DFT results

Crystal	Space group	Functional	Result
SrLaPdAu	Amm2	r²SCAN	absolute value of the nuclear quadrupole coupling constant of lanthanum 15.1 MHz; highest La NQR frequency 3.05 MHz; palladium electric field gradient (Vzz) 6.46 ×10²¹ V/m²; Pd-site field-gradient asymmetry parameter 0.27; absolute value of the nuclear quadrupole coupling constant of palladium 103 MHz; highest Pd NQR frequency 30.5 MHz
Ag5Au4Sn	No. 12	r²SCAN	unscreened Drude plasma energy 7.01 eV; lowest principal unscreened plasma frequency 6.38 eV; quasi-static Q_LSPR (−ε1/ε2) at 633 nm 1.7; αs (opaque sample) 21 %; fraction of daylight transmitted by a 10-nm-thick film 37 %; hyperbolic bandwidth 0.00 eV